{"formula": "BaCdGa4O8 (barium cadmium gallium oxide)", "sg": "Imm2", "xc": "r²SCAN", "calculated bandgap [eV]": 3.00}
{"formula": "MgCdGe2P4", "sg": "I-4", "case": "(105) surface", "xc": "r2SCAN+rVV10", "remark": "may be polar", "specific surface energy [J/m^2]": 1.02}
{"formula": "Cr2GaC (chromium gallium carbide)", "sg": "P6_3/mmc", "xc": "G0W0 from r2SCAN", "τe at 2 eV (G₀W₀) [fs]": 4.9, "mean free path for inelastic scattering of 2 eV electrons at the G0W0 level [nm]": 0.91, "mean free path for inelastic scattering of 5 eV electrons at the G0W0 level [nm]": 0.5, "quasihole lifetime at 2 eV from one-shot GW [fs]": 4.4, "inelastic mean free path (IMFP) of 2 eV holes from G₀W₀ [nm]": 1.0}
{"formula": "Ca5VN5 (calcium vanadium nitride)", "sg": "Pbcm", "xc": "Boltzmann equation in r2SCAN", "relative coherence contribution to the lattice thermal conductivity at 300 K (BTE, r2SCAN) [%]": 15.12, "lattice thermal conductivity anisotropy ratio κ_max/κ_min at 300 K (BTE, r2SCAN)": 1.17, "lattice contribution to the thermal conductivity along the least conducting axis at 300 K, calculated by solving the BTE with the r²SCAN functional [W/(m K)]": 4.05, "mean fractional phonon linewidth ⟨Γ/ω⟩ at T = 300 K from r²SCAN [%]": 2.1, "average κL (r2SCAN, 300 K) [W/(m K)]": 4.32}
{"formula": "YGe3", "sg": "Cmcm", "xc": "r2SCAN, from the optical spectrum", "free-carrier plasma energy [eV]": 5.26}
{"formula": "Zr8O3N2", "sg": "C2/m", "case": "(22-1) surface", "xc": "r²SCAN", "WF [eV]": 3.47}
{"formula": "Mn3GaC (manganese gallium carbide)", "sg": "Pm-3m", "xc": "r2SCAN+DMFT at 600 K with a fixed double counting, paramagnetic, with an assumed rate for phonons", "DMFT-calculated specific electrical resistance at 600 K [μΩ-cm]": 195, "S (DMFT, 600 K) [uV/K]": 3.6}
{"formula": "LiBC (lithium borocarbide)", "sg": "P6_3/mmc", "xc": "strained cells' levels (r2SCAN, without spin-orbit coupling)", "electron deformation potential [eV]": 2.3}